Computed values

Within rev-vdW-DF2, a bilayer of PtSSe (S-Pt-Se from the bottom) on PtS2 in AbC CbA stacking (sites lettered from the bottom, anions in capitals, strained to a common lattice) (remark: not checked against measurements; sensitive to the choice of valence shells) is found to have an energy relative to AbC AcB stacking of 118.74 meV per unit cell and an interlayer spacing between the facing atomic planes of 3.637 Å. Within optB86b-vdW, SnSSe/SnSe2 heterobilayer (top/bottom) in AbC/BaC stacking, upper layer Se-Sn-S bottom to top (stacking written from the bottom layer up, anion sites capitalized, lattice mismatch fully accommodated by strain) (remark: not checked against measurements; sensitive to the choice of valence shells) is found to have an energy relative to AbC AcB stacking of 7.09 meV per unit cell and an interlayer spacing between the facing atomic planes of 2.970 Å. a 180°-twisted heterobilayer of MgCl2 atop PtS2 with the stacking sequence AbC BaC (stacking written from the bottom layer up, anion sites capitalized, lattice mismatch fully accommodated by strain) was studied in rev-vdW-DF2 (remark: not checked against measurements), where its energy relative to AbC AcB stacking equals 1.69 meV per unit cell, its interlayer spacing between the facing atomic planes equals 3.091 Å, its electrostatic potential step (vacuum above minus below) equals 160.2 mV, its interlayer shear mode of rigid layers equals 17.9 cm-1 and its interlayer breathing mode of rigid layers equals 36.8 cm-1. Within HSE06-D3(BJ) on r2SCAN+rVV10 geometries, an antiparallel bilayer of CdI2-type ZnBr2 on ZrS2 midway between AbC AcB and AbC BaC stacking (stacking written from the bottom layer up, anion sites capitalized, lattice mismatch fully accommodated by strain) (remark: not checked against measurements; sensitive to the layer spacing, which this method didn't relax) is found to have an energy relative to AbC AcB stacking of 21.65 meV per unit cell. Within HSE06-D3(BJ) on r2SCAN+rVV10 geometries, an antiparallel bilayer of CdI2-type ZnCl2 on HfS2 midway between AbC AcB and AbC BaC stacking (stacking written from the bottom layer up, anion sites capitalized, lattice mismatch fully accommodated by strain) (remark: not checked against measurements; sensitive to the layer spacing, which this method didn't relax) is found to have an energy relative to AbC AcB stacking of 18.54 meV per unit cell. Within HSE06-D3(BJ) on r2SCAN+rVV10 geometries, a bilayer of HfSSe (S-Hf-Se from the bottom) midway between AbC AcB and AbC BaC stacking (sites lettered from the bottom, anions in capitals) (remark: not checked against measurements; sensitive to the layer spacing, which this method didn't relax) is found to have an energy relative to AbC AcB stacking of 18.79 meV per unit cell. Within r2SCAN+rVV10, an antiparallel bilayer of MgBr2 on ZrSe2 with its upper layer shifted 5/12 of the cell's long diagonal from AbC CbA stacking (commensurate cell strained to a common lattice, A/B/C lettering from the lowest plane up, upper case for anions, AbC AcB at a shift of 1/3) (remark: not checked against measurements) is found to have an energy relative to AbC AcB stacking of 8.18 meV per unit cell, an interlayer spacing between the facing atomic planes of 3.297 Å and an electrostatic potential step (vacuum above minus below) of 114.9 mV. Within r2SCAN+rVV10, a bilayer of PtSSe (S-Pt-Se from the bottom) on HfS2 in AbC BaC stacking (sites lettered from the bottom, anions in capitals, strained to a common lattice) (remark: not checked against measurements) is found to have an energy relative to AbC AcB stacking of 9.10 meV per unit cell, an interlayer spacing between the facing atomic planes of 3.027 Å, an electrostatic potential step (vacuum above minus below) of 552.8 mV, an interlayer shear mode of rigid layers of 14.0 cm-1, an interlayer breathing mode of rigid layers of 27.7 cm-1 and an electron transfer from the lower layer to the upper of 5.15 ×10¹² cm⁻².